First-principles data

Within r2SCAN meta-GGA, ScRh3Zn2 (P-3m1) is found to have a cell volume per atom of 14.2 Å^3/atom.

Within r2SCAN meta-GGA, tetragonal NbCuAl (I4mm) is found to have a cell volume per atom of 14.7 Å^3/atom.

Within r²SCAN+rVV10, triclinic Tl5NpS5 (P-1) is found to have a cell volume per atom of 28.1 Å^3/atom.

Within r2SCAN meta-GGA, tetragonal Au(BF4)F (P4/n) is found to have a cell volume per atom of 13.1 Å^3/atom.

Within r2SCAN meta-GGA, tetragonal SrCu2Al9 (I41/amd) is found to have a cell volume per atom of 17.1 Å^3/atom.

Within r²SCAN+rVV10, tetragonal CuSnOS (P4/nmm) is found to have a cell volume per atom of 19.7 Å^3/atom.

Within r2SCAN meta-GGA, Ba4CuSb3O12 (Im-3m) is found to have a cell volume per atom of 14.1 Å^3/atom.

LiTl2AgF8 (P-1) was studied in r2SCAN meta-GGA, where its cell volume per atom equals 13.8 Å^3/atom.